DFT results

| compound | system | theory | remark | result |
|---|---|---|---|---|
| α-cristobalite SiO2(101) with 4.9 single silanols per nm² | F atom (bonded to P; one of 5 alike) of intact adsorbed PF5, coverage 0.61 per nm² | HSE06 ΔSCF on r2SCAN+rVV10 geometries | its lab check passed, but had no case like this; at best metastable, as a reacted form is lower | core-level F 1s binding energy (from the vacuum level of the adsorbate-free surface, calibrated to one measured line) 693.06 eV |
| surface-hydroxylated m-HfO2(-111) (2.3 OH_t and 2.3 OH_br per nm²) | F atom (in F5Mo; bonded to Mo, and to Hf of the surface; one of 3 alike) of the adsorbed product of the step O-H* + MoF6 → O-MoF5* + HF, coverage 0.76 × 10¹⁴ cm⁻² | HSE06 ΔSCF on r2SCAN+rVV10 geometries | its lab check passed, but had no case like this; the product may have lower forms | core-level F 1s binding energy (from the vacuum level of the adsorbate-free surface, calibrated to one measured line) 689.93 eV |
| bare C54-TiSi2(001) | F atom (bonded to C, and to Ti of the surface) of intact adsorbed CHF3, coverage 0.64 per nm² | RPBE ΔSCF on r2SCAN+rVV10 geometries | its lab check passed, but had no case like this; the thin slab distorts; the surface is metastable, as it has a lower form | core-level F 1s binding energy (from the Fermi level, calibrated to one measured line) 688.61 eV |
| Al2O3/Al0.25Ga0.75N(0001) | added F atom (bonded to 3 Al at 1.75 to 2.07 Å; 1.1 Å into the amorphous Al2O3 from the interface at the N face (000-1) of Al0.25Ga0.75N) at an O vacancy with added 2 F (charge 0; 1.2 Å into the amorphous Al2O3 from the interface at the N face (000-1) of Al0.25Ga0.75N) in a stack | PBEsol ΔSCF on HSE06 geometries | atoms' shifts narrowly missed their lab check; one small model of the interface; the glass has partly ordered | core-level F 1s binding energy (from the valence band maximum of Al0.25Ga0.75N, calibrated to one measured line) 685.60 eV |
| clean RuAl(110) | F atom (bonded to W, and to Al of the surface; F-W 2.05 Å, F-surface Al 1.89 Å; one of 2 alike) of intact adsorbed WF6, coverage 1.00 × 10¹⁴ cm⁻² | PBEsol ΔSCF on r2SCAN+rVV10 geometries | its lab check passed, but had no case like this; partly dissociated, with a bond stretched by over 18%; at best metastable, as a reacted form is lower | core-level F 1s binding energy (from the Fermi level, calibrated to one measured line) 685.11 eV |
| distorted cubic TaN(100) without adsorbates | F atom (bonded to Ta of the surface; F-surface Ta 1.88 Å) of reacted hexafluorobutadiene (split into C4F2 (on N and Ta) and 4 × F (on Ta)), coverage 0.65 × 10¹⁴ cm⁻² | r2SCAN ΔSCF on r2SCAN+rVV10 geometries | its lab check passed, but had no case like this; the thin slab distorts; the surface is metastable, as it has a lower form; the slab is probably too thin, so it may be 0.4 eV off; other products may be lower | core-level F 1s binding energy (from the Fermi level, calibrated to one measured line) 684.65 eV |
| surface-hydroxylated m-ZrO2(-111) (4.5 OH_br/nm²) | F atom (in ClF; bonded to Cl) of reacted ClF3 (split into ClF (on O) and 2 × F (on Zr)), coverage 0.75 × 10¹⁴ cm⁻² | r2SCAN ΔSCF on r2SCAN+rVV10 geometries | its lab check passed, but had no case like this; other products may be lower | core-level F 1s binding energy (from the vacuum level of the adsorbate-free surface, calibrated to one measured line) 688.06 eV |
| bare β-Si3N4(0001) | F atom (bonded to Si of the surface) of reacted HF (split into F (on Si) and H (on N)), coverage 0.67 per nm² | PBEsol ΔSCF on r2SCAN+rVV10 geometries | its lab check passed, but had no case like this; the surface is metastable, as it has a lower form; other products may be lower | core-level F 1s binding energy (from the vacuum level of the adsorbate-free surface, calibrated to one measured line) 691.62 eV |
| adsorbate-free W(110) | F atom (bonded to 2 W of the surface) of the adsorbed product of the step MoF6 → MoF5* + F*, coverage 0.88 × 10¹⁴ cm⁻² | r2SCAN ΔSCF on r2SCAN+rVV10 geometries | its lab check passed, but had no case like this; the product may have lower forms | core-level F 1s binding energy (from the Fermi level, calibrated to one measured line) 684.33 eV |
| amorphous Al2O3 with 7.2 OH per nm² | F atom (bonded to Xe, and to Al of the surface) of intact adsorbed XeF2, coverage 0.90 per nm² | HSE06 ΔSCF on r2SCAN+rVV10 geometries | its lab check passed, but had no case like this; one small patch, and a learned potential made the glass; the surface is metastable, as it has a lower form; at best metastable, as a reacted form is lower; less sure, as electrons probably drifted into a level that the hole pulls down | core-level F 1s binding energy (from the vacuum level of the adsorbate-free surface, calibrated to one measured line) 691.08 eV |
| adsorbate-free Ru(0001) | F atom (in F5W; bonded to W) of the adsorbed product of the step WF6 → WF5* + F*, coverage 0.99 × 10¹⁴ cm⁻² | RPBE ΔSCF on r2SCAN+rVV10 geometries | its lab check passed, but had no case like this; the product may have lower forms | core-level F 1s binding energy (from the Fermi level, calibrated to one measured line) 684.37 eV |
| clean NiSi(010) (Pnma setting, b the shortest axis) | F atom (in BF2; bonded to B; one of 2 alike) of reacted BF3 (split into BF2 (on Si) and F (on Si)), coverage 0.89 × 10¹⁴ cm⁻² | r2SCAN ΔSCF on r2SCAN+rVV10 geometries | its lab check passed, but had no case like this; the thin slab distorts; the surface is metastable, as it has a lower form; other products may be lower | core-level F 1s binding energy (from the Fermi level, calibrated to one measured line) 686.37 eV |
| (110) surface of molybdenum with a 2×1 superstructure of oxygen in threefold hollows at half-monolayer coverage | F atom (bonded to C; one of 6 alike) of intact adsorbed hexafluoroacetylacetone (enol), coverage 0.89 × 10¹⁴ cm⁻² | PBEsol ΔSCF on r2SCAN+rVV10 geometries | its lab check passed, but had no case like this; at best metastable, as a reacted form is lower | core-level F 1s binding energy (from the Fermi level, calibrated to one measured line) 687.40 eV |
| Si(100)-(2×1):F with F–Si–Si–F dimers | F atom (bonded to Si of the surface; one of 2 alike) of reacted XeF2 (split into Xe (with no bond to the surface) and 2 × F (on Si)), coverage 0.85 × 10¹⁴ cm⁻² | r2SCAN ΔSCF on r2SCAN+rVV10 geometries | its lab check passed, but had no case like this; other products may be lower | core-level F 1s binding energy (from the vacuum level of the adsorbate-free surface, calibrated to one measured line) 692.10 eV |
| pristine am-InGaZnO4 surface | F atom (bonded to C; F-C 1.33 Å; one of 3 alike) of intact adsorbed hexafluoroacetylacetone (enol), coverage 0.86 × 10¹⁴ cm⁻² | PBEsol ΔSCF on r2SCAN+rVV10 geometries | its lab check passed, but had no case like this; one small patch, and a learned potential made the glass; at best metastable, as a reacted form is lower; a bond of the surface opens | core-level F 1s binding energy (from the vacuum level of the adsorbate-free surface, calibrated to one measured line) 694.03 eV |
| clean NiAl(110) | F atom (bonded to W, and to Al of the surface; F-W 2.07 Å, F-surface Al 1.86 Å; one of 2 alike) of intact adsorbed WF6, coverage 1.08 × 10¹⁴ cm⁻² | RPBE ΔSCF on r2SCAN+rVV10 geometries | its lab check passed, but had no case like this; partly dissociated, with a bond stretched by over 18%; may be in another magnetic state; at best metastable, as a reacted form is lower | core-level F 1s binding energy (from the Fermi level, calibrated to one measured line) 685.12 eV |
| clean GaN(10-10) | F atom (bonded to Ga of the surface) of reacted HF (split into F (on Ga) and H (on N)), coverage 1.01 × 10¹⁴ cm⁻² | PBEsol ΔSCF on r2SCAN+rVV10 geometries | its lab check passed, but had no case like this; other products may be lower | core-level F 1s binding energy (from the vacuum level of the adsorbate-free surface, calibrated to one measured line) 688.75 eV |
| TiN(111), with a full layer of F in the places of the next N | surface F atom (bonded to 3 Ti; level with the surface's top heavy atom; one of 12 alike) | RPBE ΔSCF on r2SCAN+rVV10 geometries | its lab check passed, but had no case like this; an idealized termination | core-level F 1s binding energy (from the Fermi level, calibrated to one measured line) 685.79 eV |
| gaseous hafnium tetrafluoride (HfF4) | F atom (bonded to Hf; one of 4 alike), isolated molecule | PBEsol ΔSCF on r2SCAN+rVV10 geometries | its lab check passed, but lacked some of these elements | core-level F 1s binding energy (from the vacuum level, calibrated to one measured line) 692.62 eV; core-level F 1s binding-energy shift (relative to F bonded to H in gaseous HF) -1.69 eV |
| Ir(111), with a quarter layer of O in fcc hollows (2×2) | F atom (in C2F3O2; bonded to C; one of 3 alike) of reacted CF3COOH (split into C2F3O2 (on Ir) and H (on O)), coverage 0.98 per nm² | PBEsol ΔSCF on r2SCAN+rVV10 geometries | its lab check passed, but had no case like this; other products may be lower | core-level F 1s binding energy (from the Fermi level, calibrated to one measured line) 687.52 eV |
| 4H-SiC(1-100) with an overlayer of SiO2 | added F atom (bonded to 1 Si at 1.59 Å; 1.2 Å into the amorphous SiO2 from the interface) at a Si dangling bond (backed by three C) with added F (charge 0; 0.5 Å into the amorphous SiO2 from the interface) in a stack | r2SCAN ΔSCF on HSE06 geometries | atoms' shifts narrowly missed their lab check; one small model of the interface | core-level F 1s binding energy (from the valence band maximum of 4H-SiC, calibrated to one measured line) 684.66 eV |
| adsorbate-free Cu(111) | F atom (bonded to I, and to Cu of the surface; F-I 2.01 Å, F-surface Cu 2.27 Å; one of 2 alike) of intact adsorbed IF5, coverage 1.14 × 10¹⁴ cm⁻² | r2SCAN ΔSCF on r2SCAN+rVV10 geometries | its lab check passed, but had no case like this; partly dissociated, with a bond stretched by over 18% | core-level F 1s binding energy (from the Fermi level, calibrated to one measured line) 683.70 eV |
| gaseous chlorine trifluoride (ClF3) | F atom (bonded to Cl; F-Cl 1.71 Å; one of 2 alike), isolated molecular species | HSE06 ΔSCF on r2SCAN+rVV10 geometries | - | core-level F 1s binding energy (from the vacuum level, calibrated to one measured line) 692.23 eV; core-level F 1s binding-energy shift (relative to F bonded to H in gaseous HF) -2.08 eV |
| fluorinated hexagonal La2O3(0001), with 15.0 F per nm² | surface F atom (bonded to 2 La; 0.1 Å below the surface's top heavy atom; one of 3 alike) | PBEsol ΔSCF on r2SCAN+rVV10 geometries | its lab check passed, but had no case like this; one of several forms of this termination; the surface is metastable, as it has a lower form; a little less sure, as it converged slowly | core-level F 1s binding energy (from the vacuum level, calibrated to one measured line) 689.51 eV |